Calculated properties

Formula & System & Functional & Remark & d$_{min}$(O_ads-Al_surf) [Å] \\
\hline
CO$_2$ on unpassivated, bare Al(111) & intact molecule, surface coverage 0.91 nm^-2 & vdW-DF2 & the slab relaxes otherwise than in r2SCAN+rVV10; at best metastable, as a reacted form is lower in r2SCAN+rVV10 & 1.86 \\